Simulation summary

Formula, Symmetry, Case, Method, Remark, Result
LaY2Ga3N6, "C2, #5", -, r2SCAN, doubtful, hole mass (harmonic mean over directions) 1.718 m_e
Sr2MgV2O8, R-3m, -, PBEsol+U, doubtful, hole mass (harmonic mean over directions) 1.880 m_e
Ge2HfTiO6, R3m, -, TM, -, hole mass (harmonic mean over directions) 1.586 m_e
TeAsCl, "P63mc, #186", "nanosheet, 1L", mBEEF, -, hole mass (harmonic mean over directions) 0.905 m_e
ZnCdAc4O8, Cmmm, -, r2SCAN, doubtful, hole mass (harmonic mean over directions) 0.653 m_e
Pb4SSe2Te, R3m, -, optPBE-vdW, doubtful, hole mass (harmonic mean over directions) 0.134 m_e
ordered Mg0.5Cd0.5Se, "I-42d, #122", -, SCAN+rVV10, -, hole mass (harmonic mean over directions) 0.410 m_e
CaSnTeO6, "P312, #149", -, PBEsol, -, hole mass (harmonic mean over directions) 3.452 m_e; shear modulus (Hill average) 50.88 GPa; Young's modulus (Hill average) 130.8 GPa; elastic constant C11 235.6 GPa; elastic constant C12 111.9 GPa
AgCuAl2Se4, "Amm2, #38", -, PBEsol+D3(BJ), -, hole mass (harmonic mean over directions) 0.331 m_e
LiAlSe2, I-42d, -, HSE06, -, hole mass (harmonic mean over directions) 0.565 m_e
MgCdHg3S5, "R3m, #160", -, r2SCAN, -, hole mass (harmonic mean over directions) 0.214 m_e
Rb4Mg4BiAs3, "I4mm, #107", -, PBEsol, -, hole mass (harmonic mean over directions) 0.526 m_e; energy of mixing from RbMgAs and RbMgBi in the P4/nmm structure 15.28 meV/atom
NbSe2Br2, "C2/m, #12", "nanosheet, 2-layer stack", MS1, -, hole mass (harmonic mean over directions) 3.700 m_e
Y4N2STe2, "C2/m, #12", -, r2SCAN, -, hole mass (harmonic mean over directions) 0.385 m_e
Ca2LaInSe4, P2/m, -, HSE06, -, hole mass (harmonic mean over directions) 0.475 m_e
Ag2AlF5, "Immm, #71", -, PBEsol, doubtful, hole mass (harmonic mean over directions) 4.281 m_e
CsTaSBr4, "C2, #5", -, PBEsol, -, hole mass (harmonic mean over directions) 1.466 m_e; shear modulus (Hill average) 5.93 GPa; Young's modulus (Hill average) 14.64 GPa; Poisson's ratio (Hill average) 0.234; longitudinal speed of sound in a polycrystal 1.863 km/s
Pb5SSe2Te2, C2/m, -, optPBE-vdW, -, hole mass (harmonic mean over directions) 0.151 m_e
NiC2N2Se2, "C2/m, #12", -, BEEF-vdW, -, hole mass (harmonic mean over directions) 0.789 m_e; largest spin moment on one atom 1.286 μB
AlGaP2Te4Se4, "P1, #1", -, WC, doubtful: it relaxed to a cell whose proportions differ from the given one's by over 8%, hole mass (harmonic mean over directions) 0.307 m_e; energy of mixing from AlPTe2Se2 and GaPTe2Se2 in the P1 structure -0.006 meV/atom
As4O2Se3S, Cm, -, r2SCAN+rVV10, -, hole mass (harmonic mean over directions) 0.669 m_e
Cd2STe, I-42d, -, PBEsol, -, hole mass (harmonic mean over directions) 0.192 m_e; shear modulus (Hill average) 15.55 GPa; Young's modulus (Hill average) 42.32 GPa; elastic constant C11 62.63 GPa; elastic constant C12 44.09 GPa; elastic constant C13 44.66 GPa
La2Ni2O5, "P42/m, #84", -, HISS+SOC, doubtful, hole mass (harmonic mean over directions) 6.743 m_e
ZrHf2SeS5, "Cm, #8", -, HSE06+D3(BJ), -, hole mass (harmonic mean over directions) 0.734 m_e
CaMgP2Se6, "R3, #146", "nanosheet, 4-layer stack", vdW-DF-cx, -, hole mass (harmonic mean over directions) 0.813 m_e
In2GaAlO6, "R-3, #148", -, LDA, -, hole mass (harmonic mean over directions) 1.450 m_e
SrBiO2Cl, "P21/m, #11", -, TM, -, hole mass (harmonic mean over directions) 1.698 m_e
YInI6, "C2, #5", -, LDA, -, hole mass (harmonic mean over directions) 1.130 m_e
ordered PtS1.5Se0.5, "C2/m, #12", "nanosheet, 2-layer stack", LDA, -, hole mass (harmonic mean over directions) 0.953 m_e
KLi2As, "R-3m, #166", -, TASK, -, hole mass (harmonic mean over directions) 0.534 m_e
SnGeS2Se2, "P21/m, #11", -, LDA, doubtful: the gap is so narrow that the bands may be inverted, hole mass (harmonic mean over directions) 0.538 m_e
KCl2F, "P4/mmm, #123", -, PBEsol, doubtful, hole mass (harmonic mean over directions) 2.066 m_e